Computed values

RPBE predicts that a (103) slab of tetragonal Tb2Mg in I4/mmm (slab: large) has an energy of sulfur adsorption with the revised Perdew–Burke–Ernzerhof (RPBE) functional of -3.33 eV.
RPBE gives a (114) slab of tetragonal YPd5Al2 in I4/mmm (slab: large) an energy of sulfur adsorption with the revised Perdew–Burke–Ernzerhof (RPBE) functional of -1.60 eV.